First-principles data

- bare tungsten(110), reaction AlMe3 → C3H8Al* + H* (by C-H scission; AlMe3 = trimethylaluminium) at a full inhibitor layer of (dimethylamino)trimethylsilane (bound by SiMe3(NMe2) → SiC5H14N* + ½ H2; 2.0 per nm²), 1.48 nm² slab cell, gas phase at 10 Pa: transition-state theory on optB88-vdW//r2SCAN+rVV10 (remark: not checked against measurements; from a constrained structure, not a true saddle; other bonds change too; the top may be a constrained point on the way into the layer; with estimated vibrations) log10 of the net rate per site in s⁻¹ at 150 °C, for this reaction in the absence of competing ones 2.9, log10 of the net rate per site in s⁻¹ at 250 °C, for this reaction in the absence of competing ones 2.4, log10 of the net rate per site in s⁻¹ at 350 °C, for this reaction in the absence of competing ones 2.1
- amorphous InGaZnO4, Zn atom (bonded to 4 O at 1.87 to 2.03 Å), defect-free, quenched sample 8: r2SCAN with semicore states (remark: such values missed their lab check; a learned potential made the glass) ⁶⁷Zn NMR quadrupolar coupling parameter C_Q 26.5 MHz
- bare Si(100), with buckled dimers (p(2×2)), C atom (bonded to 2 H and 2 C; 3.0 Å above the adsorbate-free surface's top heavy atom) of intact adsorbed BuSH, coverage 0.85 per nm²: r2SCAN ΔSCF on r2SCAN+rVV10 geometries (remark: its lab check passed, but had no case like this) C 1s core-electron binding energy (CEBE) from the adsorbate-free substrate's vacuum level on a scale anchored to one measured line 290.47 eV
- dried amorphous SiO2, with strained, exposed Si and 1.4 free OH per nm², reaction SiH3Me → SiH2Me* + H* (opening one of the surface's Si-O bonds; SiH3Me = methylsilane), 1.45 nm² cell: ωB97M-V//r2SCAN+rVV10 (remark: r2SCAN+rVV10 missed its lab check on barriers; one patch of a glass that a learned potential made; the slab has a lower form) surface reaction barrier starting from the adsorbed state 0.34 eV, energy of the transition state with respect to the separated reactants -0.12 eV
- CH3C(CH3)N(a) → CH3C(CH2)N(a) + H(a) on the Ni(111) facet: r2SCAN+rVV10//rev-vdW-DF2 (remark: the same calculation in rev-vdW-DF2 missed its lab check) activation energy from the adsorbed reactant 0.87 eV
- bare molybdenum(110), reaction Ru(EtCp)(NC4H4) → Ru(EtCp)* + NC4H4* (Ru(EtCp)(NC4H4) = (ethylcyclopentadienyl)(pyrrolyl)ruthenium), slab cell with a surface area of 1.12 nm²: rev-vdW-DF2//r2SCAN+rVV10 (remark: r2SCAN+rVV10 missed its lab check on barriers; a higher saddle may lie on the way) energy of the transition state with respect to the separated reactants -3.91 eV
- MnP-type PdGe in Pnma, r2SCAN-relaxed structure, b < a < c: r2SCAN + spin-orbit coupling ballistic conductance per unit area across the (001) plane 0.400 ×10¹⁵ S/m², ballistic conductance per unit area across the (100) plane 0.521 ×10¹⁵ S/m², ballistic conductance per unit area across the (010) plane 0.478 ×10¹⁵ S/m², ballistic conductance per unit area across the (110) plane 0.515 ×10¹⁵ S/m², ballistic conductance per unit area across the (101) plane 0.504 ×10¹⁵ S/m², ballistic conductance per unit area across the (011) plane 0.475 ×10¹⁵ S/m²
- (0001)-oriented wurtzite ZnO between short-circuited nitrogen-terminated TaN(111) electrodes, NaCl-type TaN strained onto a film of 8 cation planes, sharp-interface monodomain model, first plane at the tail of the polarization vector: r2SCAN+rVV10 (remark: not checked against measurements; an electrode reconstructed) Bader charge averaged over the cations in cation plane 7 1.27 e, Bader charge averaged over the cations in cation plane 8 1.24 e